Calculations on the (010) surface of W3B [Cmcm] (t_film = 4.6 Å) with r²SCAN yield a surface formation energy of 3.29 J m⁻².